PBEsol run on tetragonal InN2Y [#122] finished: electron effective mass = 0.36 m_e